First-principles data

* Ag12AlGa5 (space group P-62m): r2SCAN+rVV10 enthalpy of formation -0.03 eV per atom
* tetragonal ordered BaIn$_{2.5}$Al$_{1.5}$ (space group No. 115), neutral Al vacancy (4-fold site), simulation box of 30 atoms: HSE06 DOS near E$_F$ (about ±0.4 eV) 0.249 states/eV per atom